DFT results

According to r2SCAN+U, Cu₃RuF₈ in #4 has a V/N of 12.4 A^3/atom.